| Compound | Space group | Case | Theory | Remark | Result |
|---|---|---|---|---|---|
| N3Sc2Zr | - | (001)-cut slab, about 10 Å thick ({110} on the underlying cubic axes), with Y for the outermost Sc | PBEsol | - | mean distance to the closest neighbouring atom 2.201 Å; thickness between the outermost atoms 8.231 Å; first-neighbor distance from a substitutional site to the film's host atoms 2.262 Å |
| Cd5SSeTe3 | Cm, no. 8 | (010) slab, 6.7 Å film | HSE06 | - | mean distance to the closest neighbouring atom 2.645 Å; z_max − z_min of the slab's atomic positions 5.095 Å; shortest interatomic distance 2.477 Å |
| Ag2AuGaLa4 | R-3m, no. 166 | (11-20) slab, 7.9 Å film | r2SCAN | - | mean distance to the closest neighbouring atom 3.163 Å; z_max − z_min of the slab's atomic positions 5.449 Å; shortest interatomic distance 3.051 Å |
| S3SbY | P21/m, no. 11 | (010) slab, 10.1 Å film | HSE06 | - | mean distance to the closest neighbouring atom 2.542 Å; z_max − z_min of the slab's atomic positions 8.478 Å; shortest interatomic distance 2.422 Å |
| CuV5 | Cmmm, no. 65 | (010) slab, 6.0 Å film | r2SCAN | - | mean distance to the closest neighbouring atom 2.485 Å; z_max − z_min of the slab's atomic positions 4.065 Å; shortest interatomic distance 2.436 Å |
| RhGaSe3 | P21/m | sheet, 1 layer | HSE06+D3 | - | mean distance to the closest neighbouring atom 2.413 Å; thickness between the outermost atoms 6.886 Å; lattice parameter a 3.738 Å; cell length b 6.290 Å |
| Cu3O6V | Cmc21, no. 36 | (110) slab, 13.2 Å film | r2SCAN | - | mean distance to the closest neighbouring atom 1.786 Å; z_max − z_min of the slab's atomic positions 12.17 Å; shortest interatomic distance 1.662 Å |
| MgSe2 | C2/m, no. 12 | (001) slab, 9.7 Å film | PBEsol | - | mean distance to the closest neighbouring atom 2.544 Å; z_max − z_min of the slab's atomic positions 7.265 Å; shortest interatomic distance 2.484 Å |
| Ge2HfNi | Pmn21, no. 31 | (100) slab, 3.9 Å film | r2SCAN | - | mean distance to the closest neighbouring atom 2.400 Å; z_max − z_min of the slab's atomic positions 2.753 Å; shortest interatomic distance 2.335 Å |
| Bi2NaO6Ru | P21/c, no. 14 | (001) slab, 16.0 Å film | HSE06 | not the ground state | mean distance to the closest neighbouring atom 2.030 Å; z_max − z_min of the slab's atomic positions 15.62 Å; shortest interatomic distance 1.797 Å |
| Ta4VMo | - | (110) film, about 9 Å thick, with Cr for the outermost V | PBEsol | - | mean distance to the closest neighbouring atom 2.612 Å; thickness between the outermost atoms 6.675 Å; first-neighbor distance from a substitutional site to the film's host atoms 2.492 Å |
| Fe4IrAl5 | - | (110) film, about 8 Å thick, with In for the outermost Al | PBEsol | - | mean distance to the closest neighbouring atom 2.521 Å; thickness between the outermost atoms 7.939 Å; first-neighbor distance from a substitutional site to the film's host atoms 2.642 Å |
| BaIn4Sb2 | C2/m, no. 12 | (010) slab, 12.7 Å film | PBEsol | - | mean distance to the closest neighbouring atom 2.990 Å; z_max − z_min of the slab's atomic positions 10.92 Å; shortest interatomic distance 2.829 Å |
| rhombohedral Ni3Se2 | R32 | (10-10) surface, 5.1 Å film | r2SCAN | - | mean distance to the closest neighbouring atom 2.257 Å; z_max − z_min of the slab's atomic positions 4.010 Å; shortest interatomic distance 2.244 Å |
| AgPd2Sb | - | (110)-cut slab, about 9 Å thick (on the ordered crystal's own axes), with Li for the outermost Ag | PBEsol | - | mean distance to the closest neighbouring atom 2.686 Å; thickness between the outermost atoms 7.159 Å; first-neighbor distance from a substitutional site to the film's host atoms 2.692 Å |
| B6Nb2Y | - | (10-10)-cut slab, about 14 Å thick ({11-20} on the underlying hexagonal axes), with Ta for the outermost Nb | PBEsol | - | mean distance to the closest neighbouring atom 2.004 Å; thickness between the outermost atoms 12.60 Å; first-neighbor distance from a substitutional site to the film's host atoms 2.437 Å |
| Mo3V3W2 | Immm, no. 71 | (100) slab, 4.6 Å film | r2SCAN | - | mean distance to the closest neighbouring atom 2.499 Å; z_max − z_min of the slab's atomic positions 3.101 Å; shortest interatomic distance 2.391 Å |
| BiGePd | C2/m, no. 12 | (001) slab, 15.0 Å film | r2SCAN | - | mean distance to the closest neighbouring atom 2.614 Å; z_max − z_min of the slab's atomic positions 12.92 Å; shortest interatomic distance 2.500 Å |
| NTiZr2 | P63/mmc, no. 194 | (11-20) slab, 6.3 Å film | r2SCAN | - | mean distance to the closest neighbouring atom 2.318 Å; z_max − z_min of the slab's atomic positions 4.836 Å; shortest interatomic distance 2.072 Å |
| Mo4ReS8Se2 | Cm | sheet, 2 layers | r2SCAN+D3(BJ) | - | mean distance to the closest neighbouring atom 2.403 Å; thickness between the outermost atoms 9.496 Å; mean interlayer distance 6.205 Å |
| Sb4STe5 | C2/m | sheet, 1 layer | HSE06+D3 | - | mean distance to the closest neighbouring atom 2.947 Å; thickness between the outermost atoms 7.344 Å; lattice parameter a 4.177 Å; cell length b 7.222 Å |
| CuSiY | P63/mmc, no. 194 | (11-20) slab, 4.1 Å film | r2SCAN | - | mean distance to the closest neighbouring atom 2.502 Å; z_max − z_min of the slab's atomic positions 2.067 Å; shortest interatomic distance 2.351 Å |
| FePt | C2/m | (100) surface, 13.0 Å film | PBEsol | - | mean distance to the closest neighbouring atom 2.576 Å; z_max − z_min of the slab's atomic positions 10.86 Å; shortest interatomic distance 2.550 Å |
| AsCuO4 | I41md, no. 109 | (110) slab, 9.0 Å film | r2SCAN | - | mean distance to the closest neighbouring atom 1.802 Å; z_max − z_min of the slab's atomic positions 8.626 Å; shortest interatomic distance 1.731 Å |
| AgITe | C2/m, no. 12 | (010) slab, 10.5 Å film | r2SCAN | - | mean distance to the closest neighbouring atom 2.738 Å; z_max − z_min of the slab's atomic positions 9.217 Å; shortest interatomic distance 2.662 Å |
| YVGe | P4/nmm | (100) surface, 5.8 Å film | r2SCAN | doubtful | mean distance to the closest neighbouring atom 2.698 Å; z_max − z_min of the slab's atomic positions 4.030 Å; shortest interatomic distance 2.586 Å |
| Fe3Pt2 | - | (001)-cut slab, about 9 Å thick ({100} on the underlying cubic axes), with Ru for the outermost Fe | PBEsol | - | mean distance to the closest neighbouring atom 2.661 Å; thickness between the outermost atoms 7.687 Å; first-neighbor distance from a substitutional site to the film's host atoms 2.708 Å |
| Co5Ta4 | I4/mmm, no. 139 | (100) slab, 4.0 Å film | PBEsol | - | mean distance to the closest neighbouring atom 2.443 Å; z_max − z_min of the slab's atomic positions 2.768 Å; shortest interatomic distance 2.243 Å |
| NbPd | - | (100)-cut slab, about 9 Å thick (on the ordered crystal's own axes), with V for the outermost Nb | PBEsol | - | mean distance to the closest neighbouring atom 2.575 Å; thickness between the outermost atoms 6.601 Å; first-neighbor distance from a substitutional site to the film's host atoms 2.553 Å |
| BeMgTe4Zn2 | P3m1, no. 156 | (11-20) slab, 4.2 Å film | HSE06 | - | mean distance to the closest neighbouring atom 2.515 Å; z_max − z_min of the slab's atomic positions 2.952 Å; shortest interatomic distance 2.353 Å |
| zinc selenide (ZnSe) | R3m, no. 160 | (11-20) slab, 6.0 Å film | HSE06 | - | mean distance to the closest neighbouring atom 2.406 Å; z_max − z_min of the slab's atomic positions 4.319 Å; shortest interatomic distance 2.377 Å |
| MgRh2Zn2 | - | (100)-cut slab, about 14 Å thick (on the ordered crystal's own axes), with Cd for the outermost Zn | PBEsol | - | mean distance to the closest neighbouring atom 2.563 Å; thickness between the outermost atoms 13.54 Å; first-neighbor distance from a substitutional site to the film's host atoms 2.704 Å |